{"compound": "CuAu-ordered GaP0.5As0.5", "measured": "GaP0.5As0.5 (alloy, F-43m): smallest direct gap = 2.04 eV (polycrystal, 1e+17 carriers per cm³, 300 K, electroreflectance)", "method": "hybrid DFT (HSE06)", "theoretical minimum direct band gap [eV]": 2.009}